First-principles data

When the 98 O atoms in amorphous In-Ga-Zn-O (In:Ga:Zn = 2:2:1) (melt-quench model no. 5, without defects) is calculated with DFT-r2SCAN (remark: not checked against measurements; a learned potential made the glass), the atom-to-atom spread (1σ) of the initial-state O 1s shift is 0.39 eV, the initial-state min(EB) − ⟨EB⟩ for O 1s is -0.89 eV and the maximum initial-state O 1s binding-energy shift relative to the mean over these atoms is 0.89 eV.
When the 108 O atoms in amorphous In-Ga oxide (In:Ga = 3:1) (defect-free, quenched sample 1) is calculated with DFT-r2SCAN (remark: not checked against measurements; a learned potential made the glass), the atom-to-atom spread (1σ) of the initial-state O 1s shift is 0.36 eV, the initial-state min(EB) − ⟨EB⟩ for O 1s is -0.89 eV and the maximum initial-state O 1s binding-energy shift relative to the mean over these atoms is 1.24 eV.
We ran PBEsol on HSE06 geometries on the mean line of the regular O atoms inside the amorphous ZrO2 in a stack of bilayer of a-ZrO₂ on top of a-Al₂O₃ (remark: one small model of the interface) and found that its standard deviation of per-atom O 1s shifts in the initial-state approximation is 0.19 eV.
We ran DFT-r2SCAN on the 102 O atoms in amorphous In-Ga-Zn-O (In:Ga:Zn = 4:1:1) (melt-quench model no. 4, without defects) (remark: not checked against measurements; a learned potential made the glass) and found that its atom-to-atom spread (1σ) of the initial-state O 1s shift is 0.31 eV, its initial-state min(EB) − ⟨EB⟩ for O 1s is -0.89 eV and its maximum initial-state O 1s binding-energy shift relative to the mean over these atoms is 0.64 eV.
We ran PBEsol on HSE06+D3(BJ) geometries on the mean line of the regular O atoms inside the amorphous Al2O3 in a stack of amorphous Al2O3 on monolayer WSe2 (remark: one small model of the interface) and found that its standard deviation of per-atom O 1s shifts in the initial-state approximation is 0.43 eV.
We ran PBEsol on HSE06 geometries on the mean line of the regular O atoms inside the amorphous SiO2 on the channel's lower face in a stack of HfO₂/nitrided-SiO₂ gate stack on Si(001) (remark: one small model of the interface) and found that its standard deviation of per-atom O 1s shifts in the initial-state approximation is 0.26 eV.
When the 96 O atoms in a-InGaZnO₄ obtained at a quenching rate of 270 K ps⁻¹ (melt-quench model no. 7, without defects) is calculated with DFT-r2SCAN (remark: not checked against measurements; a learned potential made the glass), the atom-to-atom spread (1σ) of the initial-state O 1s shift is 0.34 eV, the initial-state min(EB) − ⟨EB⟩ for O 1s is -0.72 eV and the maximum initial-state O 1s binding-energy shift relative to the mean over these atoms is 0.70 eV.
When the mean line of the regular O atoms 3 to 5.5 Å from the metal in the amorphous HfO2 in a stack of a-HfO₂ with Pt(111) top and bottom electrodes is calculated with PBEsol on r²SCAN geometries (remark: one small model of the interface; the stack has a lower, rebuilt form), the standard deviation of per-atom O 1s shifts in the initial-state approximation is 0.24 eV.
When the mean line of the regular O atoms inside the amorphous SiO2 in a stack of model structure 2 for the SiO₂-on-Si(111) system is calculated with PBEsol on HSE06 geometries (remark: one small model of the interface), the standard deviation of per-atom O 1s shifts in the initial-state approximation is 0.12 eV.
When the mean line of the regular O atoms 3 to 5.5 Å from the metal in the monoclinic HfO2(001) in a stack of monoclinic HfO2(001) between TaC(001) electrodes is calculated with PBEsol on r²SCAN geometries (remark: one small model of the interface), the standard deviation of per-atom O 1s shifts in the initial-state approximation is 0.29 eV.
We ran PBEsol on HSE06 geometries on the mean line of the regular O atoms inside the amorphous Al2O3 in a stack of (100)-oriented orthorhombic Hf₀.₅Zr₀.₅O₂ on amorphous Al₂O₃ (remark: one small model of the interface; the alloy is an ordered stand-in) and found that its standard deviation of per-atom O 1s shifts in the initial-state approximation is 0.41 eV.
We ran PBEsol on HSE06 geometries on the mean line of the regular O atoms inside the amorphous SiO2 in a stack of SiO₂ on (110)-oriented Si₀.₇₅Ge₀.₂₅ strained to match the silicon lattice (remark: one small model of the interface) and found that its standard deviation of per-atom O 1s shifts in the initial-state approximation is 0.12 eV.
We ran PBEsol on HSE06 geometries on the mean line of the regular O atoms inside the amorphous SiO2 in a stack of a-SiO₂-coated a-InGaZnO₄ (model structure 2) (remark: one small model of the interface) and found that its standard deviation of per-atom O 1s shifts in the initial-state approximation is 0.21 eV.
We ran PBEsol on r²SCAN geometries on the mean line of the regular O atoms 3 to 5.5 Å from the metal in the monoclinic HfO2(010) in a stack of monoclinic HfO2(010) between W(110) electrodes (remark: one small model of the interface) and found that its standard deviation of per-atom O 1s shifts in the initial-state approximation is 0.31 eV.
When the mean line of the regular O atoms inside the amorphous SiO2 in a stack of nitrided SiO2 on the polar faces of 4H-SiC is calculated with PBEsol on HSE06 geometries (remark: one small model of the interface), the standard deviation of per-atom O 1s shifts in the initial-state approximation is 0.13 eV.
When the mean line of the regular O atoms inside the amorphous InGa3Zn2O8 in a stack of bilayer of a-HfO₂ on top of a-InGa₃Zn₂O₈ is calculated with PBEsol on HSE06 geometries (remark: one small model of the interface), the standard deviation of per-atom O 1s shifts in the initial-state approximation is 0.37 eV.